{"formula": "amorphous SiO2 with 4.1 OH per nm²", "case": "etch step (*O)2SiF2 + HF(g) → (*O)SiF3 + *OH (HF breaking the Si-O back bond, with a neighbouring group of the surface as the proton's relay; once the site has reacted with 1 HF), at a site where one Si atom starts bonded to F at 1.57, F at 1.57, O at 1.61, O at 1.61 Å, 1.45 nm² cell", "xc": "rev-vdW-DF2//r2SCAN+rVV10", "remark": "r2SCAN+rVV10 missed its lab check on barriers; a higher saddle may lie on the way; one patch of a glass that a learned potential made; one site of one small amorphous model; the surface is metastable, as it has a lower form", "reaction barrier with respect to the adsorbed reactant [eV]": 1.76, "transition state energy with respect to the separated reactants [eV]": 1.03, "reverse reaction barrier [eV]": 1.55}
{"formula": "otherwise H-passivated Si(001)-2×1 surface", "case": "reaction AsH2C(CH3)3(g) → AsHC(CH3)3* + H* (dissociative adsorption) at the two atoms of one dimer (bare Ge and bare Ge), lateral cell area of 2.36 nm²", "xc": "HSE06-D3(BJ)//r2SCAN+rVV10", "remark": "r2SCAN+rVV10 missed its lab check on barriers", "activation energy with respect to the adsorbed reactant [eV]": 0.71, "ETS relative to separated reactants [eV]": -0.76, "Ea,rev [eV]": 1.53}
{"formula": "Si(100)-(2×1), with one H on each dimer atom", "case": "etch step (*Si)SiF3 + HF(g) + H2O(g) → *SiH + H2O(g) + SiF4(g) (HF breaking the last Si-Si back bond, with H2O as the proton's relay; once the site has reacted with 2 HF), 1.18 nm² cell", "xc": "ωB97M-V//r2SCAN+rVV10", "remark": "r2SCAN+rVV10 missed its lab check on barriers", "reaction barrier with respect to the adsorbed reactant [eV]": 1.56, "transition state energy with respect to the separated reactants [eV]": 0.76, "ETS − E_products(ads) [eV]": 2.77}
{"formula": "amorphous HfO2 with 6.7×10¹⁴ F atoms/cm²", "case": "etch step *HfF5 + *O + HF(g) + HF(g) → *HfF5-F + *O-H + HF(g) (HF splitting its H-F bond over HfF5 and O, with a second HF as the proton's relay), at a site where one Hf atom starts bonded to F at 1.89, F at 2.06, F at 2.09, F at 2.15, F at 2.16, O at 1.96 Å, 1.19 nm² cell", "xc": "ωB97M-V//r2SCAN+rVV10", "remark": "not checked against measurements; one patch of a glass that a learned potential made; one site of one small amorphous model; the barrier may be largely the molecule's release from another site; the surface is metastable, as it has a lower form", "reaction barrier with respect to the adsorbed reactant [eV]": 0.54, "transition state energy with respect to the separated reactants [eV]": -0.84, "reverse barrier from an intermediate [eV]": 0.66}
{"formula": "non-crystalline Al2O3 with 7.2 surface OH groups per square nanometer", "case": "reaction Si(nPr)Cl3 → Si(nPr)Cl2* + Cl* (Si(nPr)Cl3 = trichloro(propyl)silane), slab cell with a surface area of 1.11 nm²", "xc": "optB88-vdW//r2SCAN+rVV10", "remark": "r2SCAN+rVV10 missed its lab check on barriers; includes a surface proton's move; one patch of a glass that a learned potential made; the slab has a lower form", "energy barrier with respect to the adsorbed state [eV]": 0.85}
{"formula": "OH-terminated 4H-SiC(0001) (one OH per surface Si atom)", "case": "reaction O-H* + Ru(EtCp)2 → O-Ru(EtCp)* + EtCpH (Ru(EtCp)2 = bis(ethylcyclopentadienyl)ruthenium), slab cell with a surface area of 0.98 nm²", "xc": "HSE06-D3(BJ)//r2SCAN+rVV10", "remark": "r2SCAN+rVV10 missed its lab check on barriers; a higher saddle may lie on the way; crowded by its periodic images; on the hexagonally stacked one of this polytype's two terraces; the saddle covers only part of the step", "energy barrier with respect to the adsorbed state [eV]": 3.01, "ETS relative to the separated reactants [eV]": 2.17}
{"formula": "clean TiN(100) surface", "case": "reaction ethanedithiol → C2H5S2* + H* (by S-H scission, on the surface's metal atoms; ethanedithiol = 1,2-ethanedithiol), slab cell with a surface area of 1.16 nm²", "xc": "rev-vdW-DF2//r2SCAN+rVV10", "remark": "r2SCAN+rVV10 missed its lab check on barriers; a structure isn't fully relaxed; its electronic state is in doubt", "energy barrier with respect to the adsorbed state [eV]": 0.63}
{"formula": "β-Si3N4(0001) terminated with 6.0 NH2 and 6.0 NH groups per nm²", "case": "reaction N-H* + Hf(NEt2)4 → N-Hf(NEt2)3* + HNEt2 (first ligand exchange), lateral cell area of 1.50 nm²", "xc": "ωB97M-V//r2SCAN+rVV10", "remark": "r2SCAN+rVV10 missed its lab check on barriers", "activation energy with respect to the adsorbed reactant [eV]": 1.21, "ETS relative to separated reactants [eV]": 0.14, "barrier for the back reaction of the adsorbed products [eV]": 0.34}